Calculated properties

We ran r2SCAN on CaAgTeF [P4/nmm] and found that its conduction-band density-of-states effective mass is 0.28 m_0, its effective density of states in the conduction band at 300 K is 3.7e+18 cm^-3, its E_CB2 − E_CB1 is 1.33 eV, its effective mass of a hole (m*_h) is 0.65 m_0, its hole DOS effective mass is 7.9 m_0 and its N_V (300 K) is 5.6e+20 cm^-3.
When CsKFeCl4 [P21] is calculated with r²SCAN+U+rVV10, the conduction-band density-of-states effective mass is 26 m_0, the effective density of states in the conduction band at 300 K is 3.3e+21 cm^-3, the energy separation to the next conduction band of the same spin is 0.28 eV, the effective mass of a hole (m*_h) is 11 m_0, the hole DOS effective mass is 8.5 m_0 and the N_V (300 K) is 6.2e+20 cm^-3.